First-principles data

* interstitial O at the Σ5 (310)[001] symmetric tilt grain boundary in bcc Mo, uniaxial tensile strain along the GB normal at 0 K with fixed transverse dimensions, one oxygen atom per 0.31 nm² of GB, bicrystal of 52 sites, 5.2 Å wide at its narrowest, 13 Å between GBs, strain measured from the undoped bicrystal's length: r2SCAN (remark: not fully relaxed) r_void (largest void, to the closest nucleus) at 21% applied strain 3.0 Å, maximum transverse slip between neighbouring atoms at 21% strain 3.6 Å
* substitutionally Se-doped Σ5 (210)[001] symmetric tilt GB in fcc Cu, uniaxial tensile strain along the GB normal at 0 K with fixed transverse dimensions, one selenium atom per 0.14 nm² of GB, bicrystal of 30 sites, 3.6 Å wide at its narrowest, 12 Å between GBs, strain measured from the undoped bicrystal's length: r2SCAN (remark: not fully relaxed) r_void (largest void, to the closest nucleus) at 24% applied strain 2.9 Å, maximum transverse slip between neighbouring atoms at 24% strain 2.7 Å